Calculated properties

r2SCAN run on Hf₂ZrO₆ (P3̄1m) finished: heat of formation = -3.64 eV atom⁻¹
r2SCAN run on Zr16PbC8Te7 (P-6m2) finished: heat of formation = -0.99 eV atom⁻¹
HSEsol run on TlMg₃Cd₄Zn₈Se₁₆ (P4̄2m) finished: heat of formation = -0.85 eV atom⁻¹
r2SCAN run on Rb₂Zn₃Sn₂S₈ (Cccm) finished: heat of formation = -0.82 eV atom⁻¹
r2SCAN run on Na2BN (Imm2) finished: heat of formation = -0.35 eV atom⁻¹
r2SCAN+rVV10 run on AgCdBeAlS4 (I-4) finished: heat of formation = -0.94 eV atom⁻¹
r2SCAN run on V₂B₂C (R3̄m) finished: heat of formation = -0.64 eV atom⁻¹
r2SCAN+rVV10 run on CuHgInTe₃ (Cm) finished: heat of formation = -0.27 eV atom⁻¹
r2SCAN run on hexagonal palladium monotelluride finished: heat of formation = -0.35 eV atom⁻¹ [lab value: formation enthalpy = -0.195 eV/atom (298 K)]
r2SCAN+rVV10 run on Na5Li(C2O4)3 (P-1) finished: heat of formation = -1.68 eV atom⁻¹
r2SCAN+rVV10 run on ordered Zr₀.₅Ti₀.₅MoO₅ (P1̄) finished: heat of formation = -2.68 eV atom⁻¹
r2SCAN run on ordered Hf₀.₅Ti₀.₅Ir₃ (Fm3̄m) finished: heat of formation = -0.80 eV atom⁻¹